Formula, Symmetry, System, Functional, Result, experiment
Zn₄SnSiO₈, I-4, (110) plane strained biaxially by -1.5%, PET-OMat-S (machine-learned potential), lowest optical phonon frequency at Γ (imaginary shown as negative) 82.60 cm⁻¹, -
CdSnO2, P4mm, -, DFT (LDA), calculated E_g^dir 0.922 eV, -
CsRbPb₂I₆, P4/mmm, at 6 gigapascals, PET-MAD-S 1.6 (machine-learned potential), mean atomic volume 40.7 Å3/atom, -
1T-ferrous chloride, P-3m1, (0001) plane strained biaxially by -1%, rev-vdW-DF2, a-axis lattice constant 3.438 Å; unit cell dimension c 5.860 Å; mass density 3.509 g cm⁻³; avg. NN distance r_NN 2.442 Å; shortest Cl nearest-neighbour distance 2.442 Å; longest Cl bond length in the first coordination shell 2.442 Å, "unstrained FeCl2 (CdCl2 type, R-3m): density = 3.16 g/cm³ (artificial material)"